Computed values

Within r2SCAN, Zn2MgS3 in Cmc2_1 is found to have a hydrogenic donor ionization energy ED of 59.3 meV, an effective Bohr radius of a hydrogenic donor of 15.8 Å and a static permittivity εs in the screened Coulomb potential of a point charge of 7.7.